Computed values

Within r2SCAN, tetragonal WFeIr2 (space group I4/mmm) (remark: doubtful: it includes the strain energy of another functional's geometry) is found to have a ΔH_f of -0.24 eV per atom.